We ran r2SCAN+D3(BJ)+SOC on C10H24Cu2N4O8 (space group P-1) (under 2 GPa) (remark: not the ground state) and found that its largest spin moment on one atom is 0.607 μB and its largest orbital moment on one atom, in size is 0.043 μB. We ran LDA+U on the yttrium zinc manganese oxide Y2ZnMnO6 (space group C2/m) (FM state) and found that its largest spin moment on one atom is 2.956 μB. When the lithium cobalt oxide Li4Co7O16 (space group P2_1) is calculated with CAM-B3LYP, the largest spin moment on one atom is 2.994 μB. We ran PBEsol on rocksalt NpSb and found that its largest spin moment on one atom is 3.598 μB. Experimentally, NpSb (Fm-3m) has an ordered moment of 2.5 μB (NaCl type, for Np). We ran r2SCAN on the lithium manganese chloride Li2MnCl4 (space group I-42m) (↑↑↓ spin order) and found that its largest spin moment on one atom is 4.278 μB and its energy relative to the parallel start is -0.123 meV per Mn atom. We ran PBEsol on perovskite FeTiO3 (space group Pnma) (remark: not the ground state) and found that its largest spin moment on one atom is 3.579 μB. In experiments on FeTiO3 (R-3), the ordered moment is 4 μB (for Fe, approximate, neutron diffraction). When Mn2HfTeO8 (space group Cmmm) (FM state) is calculated with HSE06, the largest spin moment on one atom is 3.316 μB. We ran MS-B86bl on CrCdO6I (space group P-31m) and found that its largest spin moment on one atom is 1.720 μB. When Y3MnFeSb3O14 (space group R-3m) is calculated with HSE06, the largest spin moment on one atom is 4.575 μB. When RbAmO2F2 (space group R-3m) (+0.75% biaxial strain parallel to (11-20)) is calculated with HSE12s, the largest spin moment on one atom is 3.594 μB. When Pt2Zr2MoWS12 (space group C2) is calculated with TASK, the largest spin moment on one atom is 2.119 μB. When TaTiVSnS8 (space group P2/m) is calculated with HSE06+D3(BJ), the largest spin moment on one atom is 1.825 μB. We ran r2SCAN on scheelite-type CeVO4 and found that its largest spin moment on one atom is 0.818 μB. We ran HISS on MgVF6 (space group C2/m) (C2/m order with 100% unlike pairs) and found that its largest spin moment on one atom is 0.839 μB. We ran MGGAC on BaCuCrF6 (space group C2) and found that its largest spin moment on one atom is 2.873 μB. When CaFeSb2O6 (space group R3) (lattice fixed to that of CaFeBi2O6) is calculated with OFR2, the largest spin moment on one atom is 3.591 μB and the median energy of the optical transitions is 4.644 eV.